r²SCAN+rVV10 predicts that orthorhombic Cr2S5Y2 (No. 61) has a V/N of 19.8 Å³ per atom. r2SCAN gives orthorhombic F6NbZn (No. 31) a V/N of 11.9 Å³ per atom. r²SCAN+rVV10 predicts that trigonal CoGa2Te6V (No. 156) has a V/N of 27.9 Å³ per atom. r2SCAN predicts that SmYMn2AlGe2Si (Amm2) has a V/N of 19.2 Å³ per atom. r²SCAN+rVV10 gives trigonal Ca6N2Sb2SiSr3 (No. 164) a V/N of 26.4 Å³ per atom. r2SCAN gives hexagonal Co3GeMn4 (No. 187) a V/N of 12.8 Å³ per atom. r²SCAN+U predicts that triclinic MnO6SSr (No. 2) has a V/N of 13.2 Å³ per atom. r2SCAN predicts that FeNi3Al2 (P-3m1) has a V/N of 11.6 Å³ per atom.